NaMo2O4 in P21/m | r2SCAN+rVV10 | bulk modulus B 109 GPa
CoFe3Al2O8 in Imm2 | DFT-HSE06 | Eg^HSE06 1.24 eV
La2Al3SiH2 in P1 | DFT-r2SCAN | enthalpy of formation -0.6 eV per atom
LaIrPtSnGe in P4/nmm | DFT-PBE | enthalpy of formation -0.8 eV per atom
Li3FeO4 in C2/m | r2SCAN+U | largest local moment 2.61 Bohr magnetons | μ_0M_s 0.00 T | energetic preference for ferromagnetism over the lowest-lying alternative ordering -2 meV per magnetic atom
Al2PbAs2S in R3m | DFT-HSE06 | computed smallest direct gap 1.96 eV
YAc2O4(N3) in Cmmm | r2SCANh | computed smallest direct gap 3.75 eV | ρ 6.45 g cm⁻³ | decomposition energy ΔEd (compound minus competing phases) 195 meV atom⁻¹
SrCoOSe in P63mc | r2SCAN+rVV10 | volume 20 Å^3/atom